Calculated properties

Q: What does r2SCAN+U give for MgMn3O(PO4)3 in P21/m?
A: The zz component of the Mg electric-field-gradient tensor in its principal axis system is -1.49 ×10²¹ V/m², the EFG asymmetry (Mg) is 0.71, the magnitude of C$_Q$(Mg) is 7.16 MHz and the highest pure quadrupole resonance frequency of magnesium is 1.99 MHz.

Q: What does r2SCAN+U give for monoclinic LuNiO$_3$?
A: The zz component of the Lu electric-field-gradient tensor in its principal axis system is -17.0 ×10²¹ V/m², the EFG asymmetry (Lu) is 0.44, the magnitude of C$_Q$(Lu) is 1431 MHz and the highest pure quadrupole resonance frequency of lutetium is 300 MHz.

Task: estimate the DFT-r2SCAN result for Y$_3$Rh$_4$Ge$_{13}$ in Pm$\bar{3}$n.
Answer: zz component of the Y electric-field-gradient tensor in its principal axis system 6.01 ×10²¹ V/m², EFG asymmetry (Y) 0.00, zz component of the Rh electric-field-gradient tensor in its principal axis system 2.44 ×10²¹ V/m² and EFG asymmetry (Rh) 0.00

Task: estimate the DFT-r2SCAN result for CuRh5Mn2B2 in P4/mbm.
Answer: zz component of the Mn electric-field-gradient tensor in its principal axis system -1.56 ×10²¹ V/m², EFG asymmetry (Mn) 0.54, magnitude of C$_Q$(Mn) 12.4 MHz, highest pure quadrupole resonance frequency of manganese 3.55 MHz, zz component of the Cu electric-field-gradient tensor in its principal axis system -0.40 ×10²¹ V/m² and EFG asymmetry (Cu) 0.10

Task: estimate the r2SCAN+rVV10 result for Tl4BiF7 in C2/m.
Answer: zz component of the Bi electric-field-gradient tensor in its principal axis system 19.0 ×10²¹ V/m², EFG asymmetry (Bi) 0.44, magnitude of C$_Q$(Bi) 194 MHz and highest pure quadrupole resonance frequency of bismuth 31.8 MHz

Task: estimate the DFT-r2SCAN result for Sr$_2$RuGa$_6$ in P$\bar{3}$m1.
Answer: zz component of the Sr electric-field-gradient tensor in its principal axis system 2.58 ×10²¹ V/m², EFG asymmetry (Sr) 0.00, magnitude of C$_Q$(Sr) 19.0 MHz, highest pure quadrupole resonance frequency of strontium 3.17 MHz, zz component of the Ru electric-field-gradient tensor in its principal axis system -0.62 ×10²¹ V/m² and EFG asymmetry (Ru) 0.00

Q: What does DFT-r2SCAN give for CaRh$_2$Al$_2$ in P4/nmm?
A: The zz component of the Ca electric-field-gradient tensor in its principal axis system is -0.13 ×10²¹ V/m², the EFG asymmetry (Ca) is 0.00, the magnitude of C$_Q$(Ca) is 0.123 MHz and the highest pure quadrupole resonance frequency of calcium is 0.026 MHz.

Q: What does DFT-r2SCAN give for LaCoGaN in P4/nmm?
A: The zz component of the La electric-field-gradient tensor in its principal axis system is 1.23 ×10²¹ V/m², the EFG asymmetry (La) is 0.00, the magnitude of C$_Q$(La) is 6.15 MHz, the highest pure quadrupole resonance frequency of lanthanum is 1.32 MHz, the zz component of the Co electric-field-gradient tensor in its principal axis system is 1.76 ×10²¹ V/m² and the EFG asymmetry (Co) is 0.00.

Task: estimate the DFT-r2SCAN result for Ba$_6$EuCl$_2$F$_{12}$ in P$\bar{6}$.
Answer: zz component of the Eu electric-field-gradient tensor in its principal axis system 10.9 ×10²¹ V/m², EFG asymmetry (Eu) 0.00, magnitude of C$_Q$(Eu) 237 MHz and highest pure quadrupole resonance frequency of europium 71.1 MHz

Task: estimate the r2SCAN+rVV10 result for C14H12Cl2N2O in P-1.
Answer: zz component of the O electric-field-gradient tensor in its principal axis system -15.8 ×10²¹ V/m², EFG asymmetry (O) 0.05, magnitude of C$_Q$(O) 9.77 MHz and highest pure quadrupole resonance frequency of oxygen 2.93 MHz

Task: estimate the r2SCAN+U result for Cr$_2$V$_2$OF$_6$ in Fd$\bar{3}$m.
Answer: zz component of the Cr electric-field-gradient tensor in its principal axis system 6.95 ×10²¹ V/m², EFG asymmetry (Cr) 0.04, magnitude of C$_Q$(Cr) 25.2 MHz, highest pure quadrupole resonance frequency of chromium 12.6 MHz, zz component of the V electric-field-gradient tensor in its principal axis system 2.78 ×10²¹ V/m² and EFG asymmetry (V) 0.00

Q: What does DFT-r2SCAN give for TiPt in Pnma?
A: The zz component of the Ti electric-field-gradient tensor in its principal axis system is -3.42 ×10²¹ V/m², the EFG asymmetry (Ti) is 0.96, the magnitude of C$_Q$(Ti) is 20.4 MHz and the highest pure quadrupole resonance frequency of titanium is 3.94 MHz.

Q: What does DFT-r2SCAN give for LaNpO$_4$(OH)$_2$ in P$\bar{1}$?
A: The zz component of the H electric-field-gradient tensor in its principal axis system is 3.97 ×10²¹ V/m², the EFG asymmetry (H) is 0.04, the magnitude of C$_Q$(H) is 0.274 MHz and the highest pure quadrupole resonance frequency of hydrogen is 0.209 MHz.

Task: estimate the r2SCAN+rVV10 result for Cs$_2$Cd$_2$SnTe$_4$ in C2/m.
Answer: zz component of the Sn electric-field-gradient tensor in its principal axis system 10.5 ×10²¹ V/m² and EFG asymmetry (Sn) 0.02

Q: What does DFT-r2SCAN give for WPt12Cu3 in P4/mmm?
A: The zz component of the W electric-field-gradient tensor in its principal axis system is 2.08 ×10²¹ V/m² and the EFG asymmetry (W) is 0.00.

Q: What does r2SCAN+rVV10 give for C$_4$H$_5$F$_2$NO$_2$ in P2$_1$/c?
A: The zz component of the N electric-field-gradient tensor in its principal axis system is -8.82 ×10²¹ V/m², the EFG asymmetry (N) is 0.38, the magnitude of C$_Q$(N) is 4.36 MHz and the highest pure quadrupole resonance frequency of nitrogen is 3.69 MHz.

Q: What does DFT-r2SCAN give for RaIn2F8 in C2/m?
A: The zz component of the Ra electric-field-gradient tensor in its principal axis system is 5.33 ×10²¹ V/m², the EFG asymmetry (Ra) is 0.21, the zz component of the In electric-field-gradient tensor in its principal axis system is 2.36 ×10²¹ V/m², the EFG asymmetry (In) is 0.58, the magnitude of C$_Q$(In) is 44.0 MHz and the highest pure quadrupole resonance frequency of indium is 7.13 MHz.

Q: What does DFT-r2SCAN give for KAg$_3$O$_2$ in Ibam?
A: The zz component of the K electric-field-gradient tensor in its principal axis system is 1.46 ×10²¹ V/m², the EFG asymmetry (K) is 0.43, the magnitude of C$_Q$(K) is 2.14 MHz, the highest pure quadrupole resonance frequency of potassium is 1.10 MHz, the zz component of the O electric-field-gradient tensor in its principal axis system is -5.91 ×10²¹ V/m² and the EFG asymmetry (O) is 0.77.

Task: estimate the DFT-r2SCAN result for FePd5Cu4 in P4/mmm.
Answer: zz component of the Fe electric-field-gradient tensor in its principal axis system 1.72 ×10²¹ V/m² and EFG asymmetry (Fe) 0.00

Task: estimate the r2SCAN+rVV10 result for (H3O)AsF6 in P-1.
Answer: zz component of the As electric-field-gradient tensor in its principal axis system -0.44 ×10²¹ V/m², EFG asymmetry (As) 0.36, magnitude of C$_Q$(As) 3.31 MHz, highest pure quadrupole resonance frequency of arsenic 1.69 MHz, zz component of the O electric-field-gradient tensor in its principal axis system -15.8 ×10²¹ V/m² and EFG asymmetry (O) 0.01

Task: estimate the DFT-r2SCAN result for Cu2Au3 in I4/mmm.
Answer: zz component of the Cu electric-field-gradient tensor in its principal axis system -0.72 ×10²¹ V/m², EFG asymmetry (Cu) 0.00, magnitude of C$_Q$(Cu) 3.81 MHz and highest pure quadrupole resonance frequency of copper 1.90 MHz

Task: estimate the DFT-r2SCAN result for VMoMnFeAl in R3m.
Answer: zz component of the Fe electric-field-gradient tensor in its principal axis system 0.35 ×10²¹ V/m², EFG asymmetry (Fe) 0.00, zz component of the Al electric-field-gradient tensor in its principal axis system -0.59 ×10²¹ V/m², EFG asymmetry (Al) 0.00, magnitude of C$_Q$(Al) 2.09 MHz and highest pure quadrupole resonance frequency of aluminum 0.628 MHz

Q: What does DFT-r2SCAN give for GdFeCoSi$_2$ in I$\bar{4}$m2?
A: The zz component of the Gd electric-field-gradient tensor in its principal axis system is -9.22 ×10²¹ V/m², the EFG asymmetry (Gd) is 0.00, the magnitude of C$_Q$(Gd) is 283 MHz, the highest pure quadrupole resonance frequency of gadolinium is 142 MHz, the zz component of the Fe electric-field-gradient tensor in its principal axis system is 0.08 ×10²¹ V/m² and the EFG asymmetry (Fe) is 0.00.

Q: What does DFT-r2SCAN give for La6AuIn2 in P-62m?
A: The zz component of the In electric-field-gradient tensor in its principal axis system is 16.8 ×10²¹ V/m², the EFG asymmetry (In) is 0.09, the magnitude of C$_Q$(In) is 313 MHz and the highest pure quadrupole resonance frequency of indium is 52.1 MHz.